Calculated properties

Ca3PdCu8 (R3m)
functional: DFT-r2SCAN
number of electrons in occupied 4d states per Pd atom: 9.6
DOS-weighted average of E − EF over occupied Pd 4d states: -2.56 eV
number of electrons in occupied 3d states per Cu atom: 9.8
DOS-weighted average of E − EF over occupied Cu 3d states: -3.17 eV

Sr2LaZn2As4 (C2/m)
functional: r2SCAN+rVV10
NN Zn–As separation: 2.55 Å
NN La–As separation: 3.02 Å
NN Sr–As separation: 3.18 Å